When NbTa₄W (C2/m) (biaxial ε∥ = -1.6%, (010) plane) is calculated with GGA-PBEsol (remark: without LO-TO splitting), the highest-frequency Γ mode without LO–TO splitting is 217 cm-1.
When AgCu₅ (P4/mmm) (+1.5% [110] uniaxial strain, lateral dimensions fixed) is calculated with HSE06 hybrid DFT, the N(E) within ~0.2 eV of EF is 0.240 states/eV per atom, the E_strain is 1.090 meV per atom and the uniaxial stress σ (positive in tension) is 1.907 GPa.
When AlCo₃ (Fm3̄m) is calculated with SevenNet-l3i5 (machine-learned potential) (remark: without LO-TO splitting), the highest-frequency Γ mode without LO–TO splitting is 309 cm-1.
When Al2PAs (Pmc21) (at 4 GPa) is calculated with GFN1-xTB (tight binding), the volume per atom is 20 Å³ per atom.
We ran r2SCAN+rVV10 on B20 NiSi (P213) (+2.4% uniaxial strain along [111]) and found that its N(E) within ~0.2 eV of EF is 0.314 states/eV per atom.
When CoO₂Pd delafossite (under 5 GPa) is calculated with DFT-LDA, the volume per atom is 10 Å³ per atom.
When 1T-HfS2 (P-3m1) (+3% shear strain between [1-100] and [11-20]) is calculated with AK13, the theoretical direct gap Eg,dir is 2.470 eV.
We ran optB86b-vdW on MoSe₆SnZr (R3) (remark: doubtful: it includes the strain energy of another functional's geometry) and found that its E_form is -0.6 eV/atom.
When AlNbO₆Pb₂ (I4/m) is calculated with optPBE-vdW, the E_form is -2.4 eV/atom.
We ran SevenNet-0 (machine-learned potential) on MgHgZn2Te3Se (Cm) and found that its Hill-averaged shear modulus GH is 13.28 GPa, its VRH Young's modulus is 35.93 GPa, its highest Γ-point phonon frequency of the simulation cell is 255.7 cm-1, its excess enthalpy over a mechanical mixture of I4̄2m MgHgZn₂Se₄ and I4̄2m MgHgZn₂Te₄ is 7.934 meV per atom, its νH is 0.353 and its vL (polycrystal) is 3.257 km/s.
When AgBr₅Sr₂ (C2/c) is calculated with GGA-PBEsol (remark: doubtful), the directionally averaged hole effective mass (harmonic mean) is 0.849 mₑ.
When CSn₇ (P4̄3m) (+3% [001]/[110] shear strain) is calculated with GGA-PBEsol, the N(E) within ~0.2 eV of EF is 0.371 states/eV per atom, the E_strain is 1.627 meV per atom and the shear stress τ is 0.601 GPa.
We ran MACE-MPA-0 (machine-learned potential) on Ba2Pt3 (R-3m) and found that its volume per atom is 29 Å³ per atom.
When PbS₃SeZn₂ (Cm) is calculated with r2SCAN meta-GGA, the average electron effective mass is 0.17 mₑ.
When La4Pt4SbP3 (Imm2) (on the lattice of La4Pt4SbAs3) is calculated with GGA-PBEsol (remark: without LO-TO splitting), the highest-frequency Γ mode without LO–TO splitting is 323 cm-1.
When CdMg₂Te₄Zn (Pm) (biaxial ε∥ = -2.4%, (001) plane) is calculated with HSE06 hybrid DFT, the theoretical direct gap Eg,dir is 2.423 eV.